{"compound": "potassium niobium oxide KNbO3", "space_group": "Pm-3m, cubic", "system": "-1% strain applied along the [001] axis", "method": "HISS", "photon energy at which the absorption coefficient reaches 10 μm⁻¹ [eV]": 4.453, "R at 589 nm [%]": 14.56, "real refractive index (589 nm)": 2.234, "extinction coefficient k at 589 nm": 0.000, "real refractive index (193 nm)": 2.378, "extinction coefficient k at 193 nm": 1.304, "observed": "unstrained KNbO3 (Amm2): refractive index 2.33 (at 633 nm)"}